Hf atom at an interstitial site inside a suspended 1T-HfSe2 monolayer; hybrid DFT (HSE06) (remark: the same atoms are lower as another defect; the spin is unsure; a carrier spreads over the cell; such sites, shapes and spins missed their lab check); M_tot (spin only, q = 0): 2 μ_B
aq. reaction producing SiH3(NH2) + SiF(NH2)2(NHSiH3) from HF + Si(NH2)2(NHSiH3)2, undissociated solutes at 1 mol L⁻¹ in pure water, no explicit solvent molecules; LC-ωPBE-D3(BJ)/SMD//B3LYP-D4 (remark: checked against only a few measurements; the continuum hydrates HF too weakly); reaction Gibbs energy ΔrG at 25 °C: -76.7 kJ/mol
amorphous Si3N4 with 4.3 × 10¹⁴ F/cm² and 4.3 × 10¹⁴ NH/cm², etch step F2(g) → F (on a further H) + F (on a further N), with the surface's N-H parted, which frees HF (the first reaction of F2 near the Si-N back bond of (*N)3SiF), at a site with one N that starts bonded to Si at 1.74, Si at 1.77 and Si at 1.79 Å, 1.16 nm² cell; r2SCAN+rVV10 (remark: one patch of a glass that a learned potential made; one site of one small amorphous model; the surface is metastable, as it has a lower form); highest occupied level of the slab relative to the vacuum level before reaction: -6.24 eV; lowest unoccupied orbital energy of the initial slab on the absolute vacuum scale: -2.20 eV
a-InGaZnO4 at a low density of 5.53 g/cm³, O atom (neighbours Ga at 1.81 Å (which has 4 O), Ga at 1.88 Å (4 O), In at 2.18 Å (4 O); 3.3 Å from the defect) at an O vacancy holding one H (charge 0; as H on metal; the missing O was bonded to 2 In and 1 Zn; nearest metals In at 1.9 Å, In at 2.3 Å, Zn at 2.4 Å, In at 3.2 Å and Zn at 3.3 Å); LAK on r2SCAN geometries (remark: a learned potential made the glass; this form is never the stable one in HSE06); s contribution to the local spin moment in the PAW sphere: 0.006 electrons; np↑ − np↓ within the atomic PAW sphere: 0.036 electrons
zinc blende AlN with Zn on 6.25% of the cation sites and W on 2.08% of the cation sites, stress-free, one quasi-random Al44Zn3WN48 cell; r2SCAN+rVV10 (remark: not checked against measurements); a-axis lattice parameter: 4.387 angstrom
amorphous HfO2 with 6.7×10¹⁴ OH/cm², reaction O-H* + Hf(NEtMe)4 → O-Hf(NEtMe)3* + HNEtMe (Hf(NEtMe)4 = tetrakis(ethylmethylamido)hafnium) at a full inhibitor layer of butanethiol (bound by BuSH + OH* → C4H9S* + H2O; 3.3 per nm²), in-plane cell area 1.19 nm², pressure of the gas 10 Pa; transition-state theory on ωB97M-V//r2SCAN+rVV10 (remark: not checked against measurements; from a constrained structure, not a true saddle; one patch of a glass that a learned potential made; with estimated vibrations); decadic logarithm of the rate coefficient in s⁻¹ for reaction out of the adsorbed state at 250 °C: -4.7
ZrO2 + 6.25 at.% Sc (cation basis), orthorhombic Pbca, antipolar, with 1.56% of O sites empty to balance the dopant charge, epitaxially strained to the (001) plane of the polar phase at 0% biaxial strain, in its own lowest-energy orientation, single Zr30Sc2O63 SQS; DFT (r2SCAN) (remark: not checked against measurements); shortest pseudocubic lattice parameter: 5.053 angstrom; intermediate axis length of the pseudocubic unit cell: 5.071 angstrom; longest pseudocubic axis: 5.276 angstrom
Al7GaN8 (Cm), substitutional Cr impurity at the Ga site, chemically ordered alloy; DD-RSH-CAM (remark: less sure for a partly filled d or f shell; a charge may not be stable; this method missed its lab check); (2-/1-) double acceptor level above the valence band: 5.95 eV; (2-/1-) double acceptor level below the conduction band: 0.04 eV
4H-SiC, Co interstitial, total magnetization (μB): 2 for q = +1, 1 for q = 0, metastable minimum for q = 0; DD-r2SCAN (remark: one charge is never the lowest (negative U); such values missed their lab check); vertical optical transition energy for electron ionization at q = 0: 1.98 eV; vertical emission energy for recombination of a valence band hole with the defect in charge state 0: 1.52 eV
gas-phase dissociative electron attachment e⁻ + SiCpMe → SiCp + CH3⁻; CCSD(T)//ωB97X-D3(BJ) (remark: not checked against measurements); thermochemical threshold at 0 K: 2.90 eV
V/N co-doped HfO2 (antipolar o-phase, Pbca, 6.25% V on cation sites, 3.12% N on anion sites), stress-free, Hf30V2O62N2 SQS supercell, one configuration; HSE06 on r2SCAN+rVV10 geometries (remark: not checked against measurements); calculated bandgap energy (counting any defect levels): 3.85 eV
amorphous phase of In-Ga-Zn-O with 1:4:1 cation stoichiometry, O atom (neighbours Ga at 1.86 Å (which has 4 O), Ga at 1.87 Å (4 O), Zn at 2.32 Å (5 O), In at 2.42 Å (4 O); 3.23 Å from the defect) at an O vacancy (charge 0; the missing O was bonded to 1 In and 1 Ga; nearest metals Ga at 1.6 Å, In at 1.7 Å, Ga at 2.8 Å, Zn at 3.0 Å and Ga at 3.7 Å); HSE06 ΔSCF on r2SCAN geometries (remark: not checked against measurements; a learned potential made the glass); ΔEB(O 1s) with respect to the pristine-film O average: -0.26 eV
Ca3Ag8 (Im-3m), r2SCAN structure; LAK; ballistic-limit conductance per cross-sectional area, current crossing the (001) plane: 0.377 ×10¹⁵ S/m²; ballistic-limit conductance per cross-sectional area, current crossing the (110) plane: 0.383 ×10¹⁵ S/m²; ballistic-limit conductance per cross-sectional area, current crossing the (111) plane: 0.387 ×10¹⁵ S/m²
O interstitial in amorphous Ga-Zn-O (Ga:Zn = 1:2), site with a peroxide configuration at q = 0, O–Ga = 1.89 Å and O–Zn = 1.98 Å on one O, O–Zn = 1.96 and 1.98 Å on the other, EF at the CBM, referenced to ½O2; DD-PBE0 (remark: a learned potential made the glass; not checked against measurements, and a related check on crystals missed; a single hole may be bound too weakly; one site in one model); ΔEf (charge -1): -0.92 eV
Se_ad on free-standing puckered single-layer SnSe; rev-vdW-DF2 (remark: a carrier spreads over the cell; one charge is never the lowest in HSE06 (negative U); such values missed their lab check); (1-/0) acceptor level above the valence band: 0.55 eV; (1-/0) acceptor level below the conduction band: 0.46 eV; absolute (0/-1) transition level (vacuum level = 0): -3.99 eV; (2-/1-) double acceptor level above the valence band: 0.64 eV; (2-/1-) double acceptor level below the conduction band: 0.37 eV; absolute (-1/-2) transition level (vacuum level = 0): -3.89 eV
CHCHCHCCH dissociation into CHCHCH and CHC on the Si-terminated (011) surface of IrSi (lattice axes b < a < c); r2SCAN+rVV10//rev-vdW-DF2 (remark: the same calculation in rev-vdW-DF2 missed its lab check); activation barrier relative to the adsorbed reactant: 1.37 eV